- gaseous SiI3N(C(CH3)(NCH3))(CH3), 10 Pa in 100 Pa of N2: unimolecular rate theory on CCSD(T)//PBE0-D3(BJ) (remark: the same calculation in ωB97M-V missed its lab check on main-group rates; faster routes may be missing) upper-limit log10 k_tot (k_tot in s⁻¹), single-step unimolecular dissociation, all channels, 100 °C -20.4, upper-limit log10 k_tot (k_tot in s⁻¹), single-step unimolecular dissociation, all channels, 200 °C -12.4, upper-limit log10 k_tot (k_tot in s⁻¹), single-step unimolecular dissociation, all channels, 300 °C -7.2, upper-limit log10 k_tot (k_tot in s⁻¹), single-step unimolecular dissociation, all channels, 400 °C -3.5, T at which k_uni,max = 0.01 s⁻¹ (upper bound, all one-step unimolecular decomposition channels) 450 °C
- quartz (SiO2) (space group P3_221), defect pair of B incorporated on the Si sublattice and P incorporated on the Si sublattice, charge +1, spin 1/2, about C1 symmetry, nucleus: B with 4 O at 1.39 to 1.51 Å, part of the defect, 1.47 Å from the atom with the most spin: DD-PBE0 on HSE06 geometries a_iso(¹¹B) -22.7 MHz, A_dip(¹¹B) (A∥ = A_iso + 2A_dip) -2.55 MHz, ¹¹B quadrupolar coupling constant CQ -1.23 MHz, atomic spin population (Voronoi partitioning) -0.023 electrons
- H-Si(111) surface with each top Si atom singly terminated, etch step (*Si)SiH2(OH) + HCl(g) → *SiH + SiH2Cl(OH)(g) (HCl breaking the last Si-Si back bond), 1.15 nm² cell: r2SCAN+rVV10 (remark: its k-points omit Γ, so the gap may be too wide) lowest unoccupied energy level of the slab relative to vacuum after the reaction step and removal of any gaseous product -3.62 eV
- a-Ga2O3, O atom (bonded to 3 Ga at 1.86 to 2.02 Å), defect-free, quenched sample 4: r²SCAN (remark: such values missed their lab check; a learned potential made the glass) ¹⁷O quadrupole coupling constant (C_Q) 5.86 MHz, asymmetry ηQ of the quadrupole coupling tensor 0.37
- a 2-atom Ta cluster on monolayer h-BN, lowest form found, unreacted with the surface: rev-vdW-DF2 (remark: the same calculation in r2SCAN+rVV10 missed its lab check) energy released per atom when isolated adatoms aggregate into the cluster (positive if exothermic) 2.41 eV, reaction energy for cluster(N) → cluster(N−1) + isolated adatom, all adsorbed 4.81 eV, energy per metal atom referenced to the bulk phase of the metal 5.16 eV, energy released per atom on forming the adsorbed cluster from free gas-phase atoms (positive if exothermic) 3.10 eV
- amorphous In-Ga-Zn oxide (In:Ga:Zn = 1:2:1), O atom (bonded to 1 In and 2 Ga; 3.03 Å from the defect) at an O vacancy holding one H (charge +1; as H on metal; the missing O was bonded to 1 In and 2 Ga; nearest metals Ga at 1.8 Å, In at 1.9 Å, Ga at 2.2 Å, Ga at 3.6 Å and Ga at 3.7 Å): r²SCAN (remark: such values missed their lab check; a learned potential made the glass; includes a lasting rearrangement of the glass) ¹⁷O quadrupole coupling constant (C_Q) 5.00 MHz, asymmetry ηQ of the quadrupole coupling tensor 0.28
- gaseous cyclo[C(CHCH3)CHCHCHCH], 10 Pa in 100 Pa of N2: unimolecular rate theory on ωB97M(2)//PBE0-D3(BJ) (remark: the same calculation in ωB97M-V missed its lab check on main-group rates; faster routes may be missing) upper-limit log10 k_tot (k_tot in s⁻¹), single-step unimolecular dissociation, all channels, 100 °C -30.5, upper-limit log10 k_tot (k_tot in s⁻¹), single-step unimolecular dissociation, all channels, 200 °C -20.5, upper-limit log10 k_tot (k_tot in s⁻¹), single-step unimolecular dissociation, all channels, 300 °C -14.0, upper-limit log10 k_tot (k_tot in s⁻¹), single-step unimolecular dissociation, all channels, 400 °C -9.4, T at which k_uni,max = 0.01 s⁻¹ (upper bound, all one-step unimolecular decomposition channels) 660 °C
- isolated H⁰–Co⁰ atom pair, lowest electronic state found, head-on collision, by centre-of-mass energy: scalar-relativistic PBE0 (remark: not checked against measurements) distance of closest approach at 1 eV 1.033 Å, distance of closest approach at 3 eV 0.953 Å, distance of closest approach at 10 eV 0.789 Å, distance of closest approach at 30 eV 0.608 Å, distance of closest approach at 100 eV 0.4223 Å, distance of closest approach at 300 eV 0.2817 Å